First-principles data

Q: What does DFT-r2SCAN give for NbZr3O8 (I4/mmm, No. 139) (at p = 3 GPa)?
A: The lattice parameter along the a axis is 5.044 Å, the unit cell dimension c is 10.08 Å, the ρ is 6.402 g/cm3, the mean NN distance is 2.171 Å, the minimum first-shell coordination distance d_min of O is 2.165 Å and the longest O–neighbour distance in the first coordination sphere is 2.191 Å.